1. gaseous PtBr2, name: platinum dibromide: ωB97M-V//ωB97X-D3(BJ) energy change of the anion on relaxation from the neutral geometry -0.12 eV
2. gaseous SnCl(NMe2)2, name: chlorobis(dimethylamido)tin: ωB97M-V//ωB97X-D3(BJ) energy change of the anion on relaxation from the neutral geometry -0.63 eV